| crystal | space group | system | functional | result |
|---|---|---|---|---|
| CsRbWO4 | I-4 | on the lattice of CsRbOsO4 | r2SCAN | average distance from each atom to its closest neighbor 2.065 Å; ⟨d⟩ from the W site to its 4 NNs 1.786 Å |
| Al₄Rh₃Pt | Im-3m | on the lattice of PtNi3Al4 | r2SCAN | average distance from each atom to its closest neighbor 2.533 Å; ⟨d⟩ from the Rh site to its 8 NNs 2.533 Å |
| InGa3PAs3 | Pmm2 | on the lattice of InGa3PSb3 | r2SCAN | average distance from each atom to its closest neighbor 2.589 Å; ⟨d⟩ from the As site to its 4 NNs 2.652 Å |
| Ni₅Co₅Fe₂ | C2/m | +1% biaxial strain in the (010) plane, other dimensions held | PBEsol | average distance from each atom to its closest neighbor 2.452 Å; distance from nickel to the closest atom in its first coordination shell 2.447 Å; distance from Ni to its farthest first-shell neighbor 2.512 Å |